SrYBS4 (space group P21/m), Zn substituting for B, 1 in 4 by r2SCAN meta-GGA -> substitution energy 0.67 eV
PtNa2S2(0 1 0) surface (space group Immm, #71), 13.2 Å slab by r2SCAN meta-GGA -> mean distance to the nearest neighbour 2.528 Å, distance between the film's outermost nuclei 12.53 Å, shortest distance between two atoms 2.347 Å